Calculated properties

Within PBEsol, orthorhombic AlGaB2N4 (Amm2, no. 38) (-1.5% biaxial strain parallel to (001)) is found to have an energy relative to the unstrained structure of 6.017 meV per atom and a half-trace of the in-plane stress tensor (compression negative) of -7.603 GPa.

Cu2GaBS4 (I-4) (+1.5% uniaxial strain along [100]) was studied in rev-vdW-DF2, where its energy relative to the unstrained structure equals 0.909 meV per atom and its uniaxial tensile stress (negative in compression) equals 1.220 GPa.

monoclinic MgV2O6 (magnesium metavanadate) (C2/m, no. 12) (+1.6% (001) biaxial strain, out-of-plane dimension fixed) was studied in r2SCAN (remark: doubtful: this method may have relaxed the cell to another structure than the given one), where its energy relative to the unstrained structure equals 1.832 meV per atom and its half-trace of the in-plane stress tensor (compression negative) equals 1.428 GPa.

orthorhombic HfSeH2 (Pmn2_1, no. 31) (+1% axial strain in the [100] direction) was studied in r2SCAN+SOC, where its energy relative to the unstrained structure equals 0.799 meV per atom and its uniaxial tensile stress (negative in compression) equals 2.123 GPa.

Within r2SCAN+D3(BJ)+SOC, Ag2CdSiS4 (Pmn21) (+2.4% biaxial strain in the (010) plane) is found to have an energy relative to the unstrained structure of 5.503 meV per atom and a half-trace of the in-plane stress tensor (compression negative) of 1.741 GPa.

hcp Al (P63/mmc) (+1.6% uniaxial strain along [0001]) was studied in r2SCAN (remark: doubtful), where its energy relative to the unstrained structure equals 2.811 meV per atom.

Within LDA, rhombohedral Sb2Te3 (R-3m) (+3.6% shear strain between [11-20] and [0001]) is found to have an energy relative to the unstrained structure of 5.257 meV per atom and a shearing stress of 1.452 GPa.

monoclinic AlGa3NAs3 (Pm, no. 6) (-0.5% biaxial strain parallel to (001)) was studied in HSE06, where its energy relative to the unstrained structure equals 0.803 meV per atom and its half-trace of the in-plane stress tensor (compression negative) equals -0.992 GPa.

rhombohedral AuLaO2 (R-3m, no. 166) (+1.5% (0001) biaxial strain, out-of-plane dimension fixed) was studied in PBEsol, where its energy relative to the unstrained structure equals 5.263 meV per atom and its half-trace of the in-plane stress tensor (compression negative) equals 3.137 GPa.

Within GFN1-xTB (tight binding), tetragonal BeSe (beryllium selenide) (P4/nmm, no. 129) (+0.5% axial strain in the [100] direction) is found to have an energy relative to the unstrained structure of 0.141 meV per atom and a uniaxial tensile stress (negative in compression) of 0.524 GPa.

RbBrF2 (P63/mmc) (+0.75% shear strain between [0001] and [1-100]) was studied in r2SCAN, where its energy relative to the unstrained structure equals -0.007 meV per atom and its shearing stress equals -0.010 GPa.

cubic ZnMg3O4 (Pm-3m, no. 221) (-1.5% axial strain in the [111] direction) was studied in rigid-ion Morse (force field), where its energy relative to the unstrained structure equals 1.784 meV per atom and its uniaxial tensile stress (negative in compression) equals -4.012 GPa.